Calculated properties

formula & system & functional & remark & change in adsorption energy from the clean surface (positive if weaker) [eV] \\
\hline
atomic H adsorbed on Rh(111) precovered with 1.9 hfac per nm² & 1.57 nm² cell, hfac: hexafluoroacetylacetonate & RPBE//rev-vdW-DF2 & the same calculation in rev-vdW-DF2 missed its lab check on clean surfaces; the clean surface's cell may differ in width & 0.10 \\
MoH2(EtCp)2 adsorbed on Mo(110) precovered with 9.1 H per nm² & 1.75 nm² cell & rev-vdW-DF2 & this method missed its lab check on clean surfaces; an adsorbate's ring lies on the surface, and has nearly left its metal; it may split as it lands & 0.38 \\
HI adsorbed on the Ru(0001) surface precovered with 6.9 × 10^14 Cl atoms/cm² & 1.02 nm² of surface per periodic cell & r2SCAN+rVV10//rev-vdW-DF2 & the same calculation in rev-vdW-DF2 missed its lab check on clean surfaces; an adsorbed state may be short-lived & 0.49 \\
SiH2I2 adsorbed on Si-terminated Mo3Si(110) precovered with 7.4 Br per nm² & 1.35 nm² cell & optB88-vdW//rev-vdW-DF2 & the same calculation in rev-vdW-DF2 missed its lab check on clean surfaces; an adsorbed state may be short-lived; it may split as it lands; it binds differently on the clean surface & 1.20 \\
SiH$_{2}$CH$_{3}$ adsorbate on tetragonal WSi$_{2}$(112) (Si termination) precovered with CH$_{3}$ at 4.8 nm⁻² & 1.24 nm² of surface per periodic cell & rev-vdW-DF2 & this method missed its lab check on clean surfaces; the surface itself rearranges; an adsorbed state may be short-lived & 0.72 \\
IrF$_{6}$ adsorbed on silicon-terminated IrSi(011) (lattice axes b < a < c) with a precoverage of 7.6 I per nm² & 1.57 nm² of surface per periodic cell & optB88-vdW//rev-vdW-DF2 & the same calculation in rev-vdW-DF2 missed its lab check on clean surfaces; the layer rearranges into a higher form than its reference, and a lower one may exist; it may split as it lands & 2.13 \\
atomic H adsorbed on Ir(111) precovered with 1.9 hfac per nm² & 1.61 nm² cell, hfac: hexafluoroacetylacetonate & RPBE//rev-vdW-DF2 & the same calculation in rev-vdW-DF2 missed its lab check on clean surfaces; the clean surface's cell may differ in width & 0.07 \\
Si$_{2}$H$_{6}$ on the Ni/Si-terminated (111) surface of NiSi at an initial Cl coverage of 6.9 atoms nm⁻² & 1.16 nm² of surface per periodic cell & RPBE//rev-vdW-DF2 & the same calculation in rev-vdW-DF2 missed its lab check on clean surfaces; an adsorbed state may be short-lived; it binds differently on the clean surface & 0.20 \\